Computed values

formula, space group, case, method, result, measured
intermetallic PbSn, R-3m, input structure in space group R3m, PBEsol, total energy with respect to the P4/mmm structure -6.81 meV/atom, -
potassium sodium telluride (K5NaTe3), P-62m, -, PBE+SOC, theoretical lowest direct bandgap 1.016 eV, -
Sr2RhO2S2, Imm2, +3% isotropic strain within the (001) plane, PBE, density of states within about 0.2 eV of the Fermi energy 0.564 states/eV per atom; spin polarization near the Fermi level -58.17 %; maximum atom-resolved spin moment 0.457 Bohr magnetons; strain energy 15.04 meV/atom; ⟨σ∥⟩ (tension positive) 3.954 GPa, -
pyrite TiO2, -, -, HSE06, theoretical lowest direct bandgap 3.102 eV, "TiO2 (anatase, I41/amd): smallest direct gap 3.5 eV"